Computed values

## ThMgH₆ (R3̄m), start: r²SCAN
GW (G0W0 from r2SCAN) results
calculated energy band gap: 3.7 eV

## Cd7Se6Cl2 (Pm)
HSE06 results
calculated minimum direct band gap: 1.72 eV

## rhodium monotelluride (RhTe) (P6₃/mmc), compare: structure
PBEsol against the same structure results
PBEsol total energy minus that of the lower structure in the attempt's report: 56 meV/atom

## FeCu₂P₂ (C2/m)
r2SCAN results
formation enthalpy: 0.0 eV per atom